At the DFT (r2SCAN) level, orthorhombic Cr2 O8 Ta1 Zr1 (100) (No. 65) (outermost layer 2 O, subsurface Cr2ZrTaO4) shows an electron work function of 5.46 eV.